First-principles data

clean (10-10) surface of wurtzite ZnO, surface Zn atom (bonded to H and 2 O; 0.3 Å above the adsorbate-free surface's top heavy atom) beside reacted SiH4 (split into SiH3 (on O) and H (on Zn)), surface concentration Γ = 0.75 nm⁻² by HSE06 ΔSCF on r2SCAN+rVV10 geometries (remark: its lab check passed, but had no case like this; other products may be lower) → core-level Zn 2p3/2 binding-energy shift (relative to the substrate's own line) 0.48 eV